Computed values

[PBEsol (partly with r2SCAN force constants) + T-matrix and Boltzmann transport] 3C-SiC [F-43m], La on Si's site, charge -1, no free-carrier scattering, 1e20 defects/cm³ (remark: the same calculation in r2SCAN missed its lab check on dopants that give free carriers; the defect's scattering is probably a little low; may not be converged in the phonon mesh; from a small supercell, whose images affect the defect strongly): lattice contribution to the thermal conductivity at 200 K = 191 W m-1 K-1, lattice contribution to the thermal conductivity at 400 K = 133 W m-1 K-1, lattice contribution to the thermal conductivity at 600 K = 101 W m-1 K-1